Computed values

Ag2ZnSiTe4 (I-4, No. 82), temperature: 300 by DFT-HSE06 => κ_L,c (300 K, BTE, HSE06) 1.39 W/(m K)